ScGe₂SbTe₅ (space group P3m1), neutral germanium on the tellurium site (Ge_Te) (next to 6 Ge), 36-atom cell
functional: rev-vdW-DF2
mean radial shift ⟨Δr⟩ of the defect's first neighbours (negative if inward): -0.242 Å
largest atomic shift in the host crystal: 0.277 Å

WMoTe₄ (space group Cm), 2D slab, 2 layers
functional: rev-vdW-DF2
remark: doubtful
effective mass of electrons: 0.56 m_0

Al₅P₂As₃(100) (space group I4̄m2), 4.0 Å film
functional: r2SCAN+D4
E_vac − E_VBM: 5.91 eV

monoclinic NaNiO₂(100), 7.5 Å film
functional: r2SCAN
remark: doubtful: the cells may differ in a second way, such as a distortion that only some of them made, so their differences needn't come from the stated change
work function Φ: 5.76 eV

Li6SbBi (space group R-3m), Ge substituting for Bi, under -0.5% of biaxial strain in the (0001) plane ({111} on the underlying cubic axes), 1 in 4
functional: PBEsol
a-axis lattice constant: 4.621 Å
lattice parameter c: 22.71 Å
avg. dopant–NN distance (8 neighbors): 2.729 Å
volume change per atom: -0.557 %

beta-LiAg(110) (space group Pm3̄m), 8.9 Å film
functional: r2SCAN
surface energy: 0.68 J m-2

HfSnSi₂O₈ (space group I4̄m2), gallium atom occupying a silicon lattice site (Ga_Si) (site 1 of 2), 1 in 6
functional: MACE-MPA-0 (machine-learned potential)
substitution energy E_sub: 4.39 eV

Pd₃AgCu₂Sn₂ (space group Pm)
functional: WC
calculated bandgap energy: 0.00 eV

In2Ga2Te2SeS (space group Cm)
functional: r2SCAN+D3(BJ)
E_f: -0.53 eV/atom

stishovite (SiO₂), (110) face, 6.0 Å film
functional: PBE
E_vac − E_VBM: 8.11 eV
experimental value: SiO2 (amorphous): ionisation energy = 9.4 eV

GaAlP₂ (space group P4̄m2)
functional: PBE
G_VRH: 48.87 GPa
VRH Young's modulus: 121.8 GPa
C11: 153.8 GPa
C12: 28.67 GPa
C13: 56.98 GPa
C33: 125.1 GPa

WC-type NbN(112̄0) (space group P6̄m2), 5.9 Å film
functional: PBE
remark: doubtful: it includes the strain energy of another functional's geometry
surface energy: 2.85 J m-2